| compound | symmetry | case | method | result |
|---|---|---|---|---|
| Mo2S2TeSe | R3m | 1 + 1 superlattice | PBE+D3(BJ) | density 6.607 g/cm³; mean distance to the nearest neighbour 2.481 Å; lattice constant a 3.271 Å; lattice constant c 37.65 Å; mean distance from Se to its 3 nearest neighbours 2.535 Å; mean distance from Te to its 3 nearest neighbours 2.704 Å |
| SnS₂ | - | free-standing 2D crystal | HSE06+D3(BJ) | electron affinity 4.91 eV |